DFT results

- monoclinic Nb2SiSe4 in P2_1/c: r2SCAN+rVV10 shifted to the HSE06 gap computed optical absorption onset relative to E_g 0.12 eV, absorption threshold for vertical transitions at α = 10 μm⁻¹ 1.42 eV, direct optical absorption coefficient α at λ = 589 nm 14 per μm, ideal PCE at 0.5 μm absorber thickness (direct transitions only) 12.4 %
- monoclinic LaAgC in C2/m: DFT (r2SCAN) g(E_F) 0.44 per eV per atom
- tetragonal TaNb2Mo3 in P4/mmm: DFT (r2SCAN) D(E_F) with spin-orbit interaction 0.56 per eV per atom
- beta-BiFeO3 in Pnma: r2SCAN+U occupation n_2p per O atom 5.1, band center ε_2p − E_VBM of occupied O states -2.92 eV
- triclinic Ba13Nb14O42 in P-1: DFT (r2SCAN) average Bader charge of Ba 1.57 e, average Bader charge of Nb 2.53 e, average Bader charge of O -1.33 e
- cubic Sc12Ni6Al in Im-3: DFT (r2SCAN) bare plasma frequency ω_pl 1.68 eV, rms band velocity at the Fermi level 1.54 ×10⁵ m/s, resistivity–mean free path product (ρλ) 30.1 ×10⁻¹⁶ Ω m², degree of transport spin polarisation -3 %
- KNbSe2 in P63/mmc: r2SCAN shifted to the HSE06 gap computed optical absorption onset relative to E_g 0.18 eV, absorption threshold for vertical transitions at α = 10 μm⁻¹ 1.41 eV, direct optical absorption coefficient α at λ = 589 nm 30 per μm, ideal PCE at 0.5 μm absorber thickness (direct transitions only) 28.1 %
- triclinic C9H10ClNO2 in P-1: r2SCAN+rVV10 elastic constant C11 18.3 GPa, elastic constant C12 9.4 GPa, elastic constant C13 11.6 GPa, elastic constant C22 25.7 GPa, elastic constant C23 20.3 GPa, elastic constant C33 31.8 GPa
- monoclinic Fe2VCl8 in C2/m: hybrid DFT (HSE06) computed VBM–CBM gap 1.9 eV
- tetragonal LaMnAgGe2 in I-4m2: DFT (r2SCAN) cell volume per atom 20 Å3/atom
- rhombohedral Nb2Mn3Ni in R-3m: DFT (r2SCAN) g(E_F) 1.04 per eV per atom
- monoclinic Sr3CaMg in C2/m: DFT (r2SCAN) incompressibility 15 GPa
- monoclinic LaInBi3 in P2_1/m: r2SCAN+rVV10 g(E_F) 0.32 per eV per atom
- monoclinic Sr2Co(BO3)2 in C2/m: r2SCAN+U E(VB) − E(VB−1) in the spin channel of the valence-band maximum 0.06 eV
- monoclinic Ta5Cu in C2/m: DFT (r2SCAN) elastic constant C11 258 GPa, elastic constant C12 186 GPa, elastic constant C13 143 GPa, elastic constant C22 258 GPa, elastic constant C23 154 GPa, elastic constant C33 300 GPa
- Pt12Zn3Ga in P4/mmm: DFT (r2SCAN) spectral position of the reflectivity minimum 660 nm, minimum reflectance of the dip 58 %
- orthorhombic LaRu2C2 in Fddd: DFT (r2SCAN) average interband ε₂ between 800 and 2500 nm 16
- Ce2Hf2O7 pyrochlore: r2SCAN+U occupation n_5d per Ce atom 1.1, band center ε_5d − E_VBM of occupied Ce states -4.95 eV, occupation n_4f per Ce atom 1.2, band center ε_4f − E_VBM of occupied Ce states -0.41 eV, occupation n_5d per Hf atom 1.7, band center ε_5d − E_VBM of occupied Hf states -5.29 eV
- Mg2Rh3Zn in Cmmm: DFT (r2SCAN) Re(ε) at 633 nm -4.2, imaginary part of the dielectric function at 633 nm 10
- MgRuPtGa in Pmmm: DFT (r2SCAN) unscreened free-electron (Drude) plasma energy 5.27 eV, lowest principal unscreened plasma frequency 3.92 eV, lowest plasmon frequency 18.38 eV, α_s (opaque sample) 43 %, visible light transmittance of a 10 nm film 21 %, hyperbolic bandwidth 0.00 eV
- YSn3 in Cmcm: DFT (r2SCAN) average Bader volume per Y atom 17.2 Å3, average Bader volume per Sn atom 29.9 Å3
- orthorhombic Y4Mg3Au10 in Cmce: DFT (r2SCAN) formation energy -0.8 eV atom⁻¹
- monoclinic Cu2Mn2O7 in C2/c: r2SCAN+U cell volume per atom 12 Å3/atom
- tetragonal Fe2Rh5Cu in I4/mmm: DFT (r2SCAN) color coordinate L* 88, CIELAB red-green coordinate a* -1, b* 2, CIE 1976 a,b chroma 2